orthorhombic ZrPbO4 [P21212, No. 18], without spin polarization; DFT-r2SCAN; formation energy -2.32 eV/atom
Y4Bi3Te [R-3m]; r²SCAN+rVV10; formation energy -1.26 eV/atom
Fe5Al6 [Immm]; DFT-r2SCAN; formation energy -0.20 eV/atom
monoclinic Ta2Ti4C5 [C2/m, No. 12]; DFT-r2SCAN; formation energy -0.96 eV/atom
MgMo3S4 [P-1]; r²SCAN+rVV10; formation energy -0.99 eV/atom
orthorhombic Sc4O [Cmce, No. 64]; r²SCAN+rVV10; formation energy -1.29 eV/atom
orthorhombic Ca4AsCl5 [Cmmm, No. 65]; r²SCANh; formation energy -2.43 eV/atom
cubic CaSc2O4 (calcium scandium oxide) [Fd-3m, No. 227]; DFT-r2SCAN; formation energy -3.67 eV/atom
monoclinic La2Be2O5 (BEL) [C2/c, No. 15]; DFT-r2SCAN; formation energy -3.36 eV/atom
Cd4TeSe3 [Pmm2]; r²SCAN+rVV10; formation energy -0.67 eV/atom
trigonal Bi2Sc3Se [P-3m1, No. 164]; DFT-r2SCAN; formation energy -1.13 eV/atom
monoclinic Ni3Ca2O8 [C2/m, No. 12]; DFT-r2SCAN; formation energy -1.70 eV/atom
orthorhombic PtK2O2 [Immm, No. 71]; DFT-r2SCAN; formation energy -1.20 eV/atom
NaSrZrSbO6 [F-43m]; r²SCAN+rVV10; formation energy -2.74 eV/atom
Ca5Ir6O18 [Im-3]; DFT-r2SCAN; formation energy -1.55 eV/atom
cubic YGd3O6 [Ia-3, No. 206]; DFT-r2SCAN; formation energy -3.76 eV/atom
monoclinic In3Cu2La3 [C2/m, No. 12]; DFT-r2SCAN; formation energy -0.47 eV/atom
tetragonal TbCsTe4 [P4/nbm, No. 125]; DFT-HSE06; formation energy -1.11 eV/atom
orthorhombic Nb16Ba3O23 [Cmmm, No. 65]; DFT-r2SCAN; formation energy -2.63 eV/atom
tetragonal Pt5Co4 [I4/mmm, No. 139]; DFT-r2SCAN; formation energy -0.10 eV/atom
orthorhombic ReVO4 [Cmmm, No. 65]; DFT-r2SCAN; formation energy -2.09 eV/atom
tetragonal BeLiP [P4/nmm, No. 129]; r²SCAN+rVV10; formation energy -0.66 eV/atom
rhombohedral SbSiTe3 [R-3, No. 148]; vdW-DF-cx; formation energy -0.09 eV/atom
orthorhombic ScTe5 [Cmcm, No. 63]; vdW-DF-cx; formation energy -0.47 eV/atom
huntite-type neodymium aluminium borate; r²SCANh; formation energy -3.09 eV/atom
monoclinic NbSr2N3 [C2/c, No. 15]; r²SCAN+rVV10; formation energy -1.34 eV/atom
rhombohedral SnZrO3 [R3m, No. 160]; DFT-r2SCAN; formation energy -2.66 eV/atom
orthorhombic AuNaGe [Imm2, No. 44]; DFT-r2SCAN; formation energy -0.33 eV/atom
orthorhombic Zn3Hf2 [Cmcm, No. 63]; DFT-r2SCAN; formation energy -0.25 eV/atom
cubic Ga4AsP3 [P-43m, No. 215]; DFT-r2SCAN; formation energy -0.50 eV/atom
trigonal CrErTeO6 [P-31c, No. 163]; r²SCAN+U; formation energy -2.43 eV/atom
PbGeTe2 [Pm]; r²SCAN+rVV10; formation energy -0.22 eV/atom